With rev-vdW-DF2, we obtain for chlorine transfer from adsorbed SiClI3 to the Si-terminated (10-11) surface of hexagonal MoSi2 to form adsorbed SiI3 (remark: the surface itself rearranges) a Cl-Si distance in the transition state (breaking bond) of 2.52 Å, a magnitude of the transition state's imaginary frequency (rigid slab) of 29 cm-1, a net Bader charge on the adsorbate in the transition state of -0.50 e and a zero-point correction to the forward barrier of -0.04 eV.